Formula & Space group & System & Functional & Remark & Result \\
\hline
hydroxylated (-111) surface of monoclinic HfO$_{2}$ with 2.3 terminal OH/nm² and 2.3 bridging OH/nm² & - & band of the S-C stretch of CH3 bonded to S (mixed with the skeletal bend at S bonded to C and three O; one mode per cell) at the reacting site after the step OH* + MeSO3H → O3SMe* + H2O, computational cell 1.3 nm² in area & r2SCAN+rVV10 & not checked against measurements; the product may have lower forms & IR intensity per cell with the field normal to the surface 8.6 km/mol \\
amorphous gallium zinc oxide with an atomic Ga:Zn ratio of 1:5 & - & O atom (bonded to 4 Zn; 3.84 Å from the defect) at interstitial H (charge -1; as a hydroxyl; nearest metals Ga at 2.4 Å, Zn at 2.4 Å, Zn at 2.8 Å, Zn at 3.0 Å and Zn at 3.1 Å) & LAK on r2SCAN geometries & such values missed their lab check; a learned potential made the glass; metals trap two of the electrons, and in HSE06 such forms are almost never as stable as charge +1; includes a lasting rearrangement of the glass & ¹⁷O NMR quadrupolar coupling parameter C_Q -1.82 MHz \\
an interstitial O2 molecule in amorphous Ga-Zn oxide (Ga:Zn = 5:1) & - & charge 0, as a triplet O2 molecule, with O bonded to no metal, and O bonded to no metal & r2SCAN meta-GGA & a learned potential made the glass & oxygen–oxygen bond length 1.208 angstrom; harmonic frequency of the defect's highest localized mode with the host clamped 1548 cm-1 \\
layered hexagonal GaN co-doped with 6.25 cat% Zn and 2.08 cat% W, held flat & - & 0 GPa, Ga$_{44}$Zn$_{3}$WN$_{48}$ quasirandom supercell, single configuration & r2SCAN+rVV10 & not checked against measurements & a-axis lattice constant 3.308 angstrom; c-axis lattice constant 4.718 angstrom \\
MoSi$_{2}$ & No. 139 & cleavage along a (001) plane doped with Sb at Si sites, C11b-type structure, Sb coverage 2.44 nm⁻² (1 per 4 in-plane primitive cells), neutral supercell, cut across a 1.33 Å interplanar gap, both faces Si-terminated & r2SCAN meta-GGA & not checked against measurements & change in relaxed work of separation per Sb atom (bulk-to-surface segregation energy, negative if embrittling) -2.98 eV; relative change in relaxed work of separation with respect to the pure crystal -23.7 %; ideal work of separation to form two relaxed surfaces 3.76 J/m2 \\
metathesis reaction MoI$_{4}$ + SiH(CH$_{3}$)$_{3}$ → MoHI$_{3}$ + SiI(CH$_{3}$)$_{3}$ in the gas phase & - & - & r2SCAN-D4//ωB97X-D3(BJ) & not checked against measurements & ΔH$_{r}$(T = 298 K) 34.2 kJ/mol \\
a-InGaZnO$_{4}$ (cooling rate 270 K/ps) & - & O atom (neighbours Zn at 1.87 Å (which has 3 O), Ga at 1.94 Å (5 O), In at 2.18 Å (6 O), Ga at 2.20 Å (5 O); 2.79 Å from the defect) at an O vacancy (charge +2; the missing O was bonded to 1 Ga and 2 Zn; nearest metals Zn at 2.2 Å, Zn at 2.4 Å, Ga at 2.5 Å, Ga at 2.7 Å and Ga at 2.7 Å) & r2SCAN with half a core hole & such values missed their lab check; a learned potential made the glass; includes a lasting rearrangement of the glass & oxygen K-edge absorption threshold shift ΔE relative to the same atom in the absence of the defect -0.30 eV; O K-edge absorption centroid shift relative to the same atom without the defect -0.28 eV \\
(101) face of α-cristobalite (SiO$_{2}$) bearing 4.9 single silanols (≡Si–OH) per square nanometre & - & reaction O-TiBr3* + H2O → O-TiBr2(OH)* + HBr (co-reactant's ligand exchange; following O-H* + TiBr4 → O-TiBr3* + HBr; the grafted Ti is bonded to one O of the surface), simulation box cross-sectional area: 1.63 nm2 & RPBE//r2SCAN+rVV10 & not checked against measurements & pre-reaction adsorption energy (negative = energetically favorable) -0.31 eV; final-state energy with the by-product desorbed, referenced to the isolated reactants 0.11 eV; energy of reaction with all products still adsorbed, relative to the isolated reactants 0.13 eV; desorption energy of the gas-phase product -0.02 eV \\
Hf-site Sn in amorphous Hf$_{41}$Si$_{11}$N$_{48}$ & - & averaged over sites & RPBE on r2SCAN geometries & not checked against measurements; a learned potential made the glass & site-substitution energy against elemental bulk Sn and Hf 3.93 eV \\
decomposition of adsorbed CCCHCO to adsorbed CHCC and adsorbed CO on the Ir(100) surface & - & - & optB88-vdW//rev-vdW-DF2 & not checked against measurements & ΔE$_{rxn}$ (species adsorbed separately) -0.39 eV \\
cubic Y2O3 & Ia-3 & interstitial H next to interstitial H, charge -1, spin 1/2, about C3 symmetry, nucleus: Y with 6 O at 2.29 Å and 1 H at 2.49 Å, 2.49 Å from the atom with the most spin & HSE06 hybrid DFT & this charge is never the stable one; the isotropic part lacks core polarization & ⁸⁹Y principal hyperfine coupling constant (smallest in magnitude) 5.74 MHz; ⁸⁹Y principal hyperfine coupling constant (intermediate in magnitude) 7.21 MHz; largest-magnitude principal value of the ⁸⁹Y hyperfine tensor 7.21 MHz \\
a-InGaZnO (In:Ga:Zn = 1:2:1) & - & Ga atom (bonded to 4 O at 1.81 to 1.90 Å), undefected host, quenched structure no. 8 & r2SCAN meta-GGA & such values missed their lab check; a learned potential made the glass & ⁷¹Ga quadrupole coupling C_Q (eQV_zz/h) -20.6 MHz; electric-field-gradient (EFG) asymmetry η 0.85 \\
antipolar o-Hf$_{0.5}$Zr$_{0.5}$O$_{2}$ (Pbca) & - & epitaxially strained to the (101) plane of the polar phase at +2% biaxial strain, in its own lowest-energy orientation, single Hf$_{16}$Zr$_{16}$O$_{64}$ SQS & DFT-LDA & not checked against measurements & energy referenced to the polar Pca21 film -7.7 meV per formula unit \\
Sb$_{2}$Te$_{3}$ & - & Te PKA, tetradymite structure, 3-fold coordinated by Sb, 140-atom supercell at 0 K, r2SCAN+rVV10 lattice constants, recoil ~3° from [000-1] and 121° from a bond direction, impact parameter 2.2 Å with the Sb atom 4.8 Å ahead & r2SCAN molecular dynamics & not checked against measurements; from the kinematics of one head-on collision with a free atom & threshold Xe ion energy for any lasting displacement damage 10.4 eV; E$_{min}$ of electrons to transfer E$_{d}$ (any surviving defect) 427 keV \\
the product complex of the gas-phase protolysis Rh(EtCp)(CO)2 + PH3 → Rh(PH2)(CO)2 + EtCpH & - & singlet; EtCpH: 1-ethylcyclopentadiene & r2SCAN-D4//ωB97X-D3(BJ) & not checked against measurements & ΔH(298 K) relative to separated reactants 31.2 kJ/mol \\
amorphous indium zinc oxide with an atomic In:Zn ratio of 1:3 & - & Zn atom (bonded to 4 O at 1.89 to 2.04 Å), undefected host, quenched structure no. 6 & HSE06 on r2SCAN geometries & such values missed their lab check; a learned potential made the glass & ⁶⁷Zn quadrupole coupling constant (C_Q) 24.1 MHz \\